La2Os2I (P63/mmc) by r2SCAN+rVV10 (remark: the magnetic order is undecided) → net moment 0.0 μB per atom
Eu6PbSnO2 (P4/mmm) by r2SCAN → net moment 4.2 μB per atom
EuNiAs (P63/mmc) by r2SCAN → net moment 2.2 μB per atom
CrUO6 (P42/m) by r2SCAN+U → net moment 0.0 μB per atom
BaPtHg (P63/mmc) by r2SCAN+rVV10 → net moment 0.0 μB per atom
SrMn7O12 (Im-3) by r2SCAN → net moment 1.4 μB per atom
CaNiF5 (C2/c) by PBE → net moment 0.0 μB per atom
β-nickel oxyhydroxide by r2SCAN+rVV10 → net moment 0.0 μB per atom
NbSi (Cmcm) by r2SCAN → net moment 0.0 μB per atom
Sr2BeF6 (P-3m1) by HSE06 → net moment 0.0 μB per atom
Hf5Tl (P-62m) by r2SCAN → net moment 0.0 μB per atom
NpOF3 (R3m) by r2SCAN+D4 (remark: the magnetic order is undecided) → net moment 0.4 μB per atom
RbBe2F5 (P321) by r2SCAN+rVV10 → net moment 0.0 μB per atom
V2O(BO3) (Pnma) by r2SCAN → net moment 0.0 μB per atom
KVBr2F (Pnma) by r2SCAN → net moment 0.0 μB per atom
SrBiO2Cl (Cmcm) by HSE06 → net moment 0.0 μB per atom
Gd2SiS (I41/amd) by r2SCAN → net moment 0.0 μB per atom
KFe2SbO5 (P3) by r2SCAN+U (remark: the magnetic order is undecided) → net moment 0.6 μB per atom
Na4NH2(NH2) (P1) by r2SCAN → net moment 0.0 μB per atom
TlPbLuF6 (P-6) by HSE06 → net moment 0.0 μB per atom
Ta4VB4 (Immm) by PBE → net moment 0.0 μB per atom
hexagonal MnFeP (P-62m) by r2SCAN → net moment 1.5 μB per atom
Co2O(PO4) (I41/amd) by r2SCAN+U (remark: the magnetic order is undecided) → net moment 0.2 μB per atom
Ra4TiSi3O12 (P1) by HSE06 → net moment 0.0 μB per atom